First-principles data

- hexagonal MoN<sub>2</sub>Ti in #187: PBE near-Fermi-level density of states (DOS, window half-width ≈ 0.2 eV) 0.579 states/eV per atom, average Fermi velocity 2.671 10⁵ m/s